Calculated properties

When Fe₂OCl₄ [Pnnm] is calculated with r2SCAN+U+rVV10, the density is 2.81 g/cm³. We ran r2SCAN+rVV10 on Mg₄Si₂O₇(OH)₂·H₂O (110) [Imm2] and found that its E_surf is 0.81 J m⁻².